DFT results

crystal  symmetry  functional  N(E) within ~0.4 eV of EF [states/eV per atom]
AgCu4In  F-43m  HSEsol  0.281